Simulation summary

Compound, Symmetry, System, Functional, Distance between H and its nearest neighbor Zr in the +1 charge state [angstrom], Magnitude of the H displacement from its lattice site for defect charge +1 [angstrom], Distance between H and its nearest neighbor Zr in the 0 charge state [angstrom], Magnitude of the H displacement from its lattice site for defect charge 0 [angstrom], Distance between H and its nearest neighbor Hf in the -1 charge state [angstrom], Magnitude of the H displacement from its lattice site for defect charge -1 [angstrom]
HfZrO4, P-1, "H on O's site, an ordered alloy, on the 2i site with 1 Hf + 2 Zr + 1 O neighbours at a mean 2.20 Å", HSE, 2.13, 0.05, 2.10, 0.11, 2.01, 0.56